Computed values

RbNaSe in P63/mmc | HSE06 hybrid DFT | calculated E_g^dir 2.78 eV
NbOBr3 in P-421m | HSE06 hybrid DFT | calculated E_g^dir 2.97 eV
NaCl in Cmmm | r2SCAN meta-GGA | calculated E_g^dir 5.72 eV; vs experimental value: NaCl (NaCl type, Fm-3m): band gap = 8.5 eV
CsOH·2H2O in P4mm | r²SCAN+rVV10 | calculated E_g^dir 5.33 eV
Th(SO4)2 in I4/m | r²SCAN+rVV10 | calculated E_g^dir 5.36 eV
NaSnN in P63mc | r2SCAN meta-GGA | calculated E_g^dir 1.76 eV
CuCd(OH)4 in Pm | HSE06 hybrid DFT | calculated E_g^dir 3.61 eV
CsMgScSe3 in Cmcm | HSE06 hybrid DFT | calculated E_g^dir 2.96 eV